{"formula": "cubic perovskite strontium hafnate", "xc": "MACE-MPA-0 (machine-learned potential)", "atomic volume [Å³ per atom]": 14.2}
{"formula": "ReSe3TeW", "sg": "P3m1", "xc": "rev-vdW-DF2", "enthalpy of formation [eV atom⁻¹]": -0.17}
{"formula": "Hf3N5V2", "sg": "R-3m", "xc": "PBEsol", "enthalpy of formation [eV atom⁻¹]": -1.63}
{"formula": "CoNiRu2", "sg": "R-3m", "xc": "PBEsol", "density of electronic states g(E) within roughly 0.2 eV on either side of the Fermi level [states/eV per atom]": 1.290, "average vF [10⁵ m/s]": 3.506, "DOS spin polarization near EF [%]": -4.09, "largest local magnetic moment (spin contribution) [μ_B]": 0.997}
{"formula": "Ti3MoN2", "sg": "Imm2", "case": "+0.75% uniaxial strain along [010]", "xc": "r2SCAN", "a [Å]": 4.148, "lattice constant b [Å]": 4.211, "lattice parameter c [Å]": 8.603, "calculated density [g/cm^3]": 5.914, "average nearest-neighbor distance [Å]": 2.025, "minimum first-shell distance around N [Å]": 1.980}
{"formula": "GePbSSe", "sg": "R3m", "case": "on the lattice of PbSnSSe", "xc": "PBEsol", "remark": "without LO-TO splitting", "highest optical phonon frequency at Γ [cm-1]": 189}
{"formula": "Ta3VO10", "sg": "Amm2", "case": "+1.6% biaxial strain in the (001) plane", "xc": "r2SCAN", "a [Å]": 7.110, "lattice constant b [Å]": 7.139, "lattice parameter c [Å]": 9.156, "calculated density [g/cm^3]": 5.387, "average nearest-neighbor distance [Å]": 1.817, "minimum first-shell distance around Ta [Å]": 1.850}
{"formula": "AgCsF6Mn", "sg": "Imma", "xc": "r2SCAN", "largest local magnetic moment (spin contribution) [μ_B]": 3.380}